Bi4PO4Cl(010) (C2/m, no. 12), film thickness 7.8 Å by DFT (PBE) => average nearest-neighbor distance 2.280 Å, film thickness (nucleus to nucleus) 6.050 Å, closest atom–atom distance 2.087 Å
ordered Ga0.2Al0.8Sb (R3m, no. 160) by MACE-MPA-0 (machine-learned potential) => lowest q = 0 optical phonon frequency ν_opt (minus sign if imaginary) 35.53 cm⁻¹